DFT results

Task: estimate the r2SCAN result for an In atom (bonded to 5 O; to 6 O without the defect; 2.34 Å from the defect) at an O vacancy (charge +2; the missing O was bonded to 2 In and 2 Zn; nearest metals Zn at 2.1 Å, In at 2.3 Å, In at 2.4 Å, Zn at 2.6 Å and Ga at 3.2 Å) in amorphous InGaZnO4 (remark: such values missed their lab check, which had only other elements; a learned potential made the glass).
Answer: ¹¹⁵In NMR quadrupolar coupling parameter C_Q -116 MHz and quadrupolar asymmetry parameter η_Q 0.89